Computed values

Compound & Space group & System & Theory & Result & lab value \\
\hline
Rh3AgB4 & Pmm2 & - & PBE & lattice parameter along the a axis 3.585 Å; lattice constant b 3.785 Å; unit-cell edge length c 6.306 Å; mass per unit volume 8.922 g/cm3; nearest-neighbor distance averaged over all atoms 2.073 Å; shortest Ag–neighbor distance in the first coordination shell 2.362 Å & - \\
In$_6$WSSe$_4$ & - & ultrathin sheet & PBE+D3(BJ) & DOS near E$_F$ (about ±0.2 eV) 0.458 states/eV per atom & - \\
C15 YIr$_2$ & Fd$\bar{3}$m & +1% biaxial strain parallel to (001), zero out-of-plane strain & PBE & computed band gap E$_g$ 0.00 eV & unstrained YIr2 (Fd-3m): band gap = 0 eV (a metal, no gap) \\
YGaAl6N8 & Pm & - & PBEsol & V/N 11.4 Å³/atom & - \\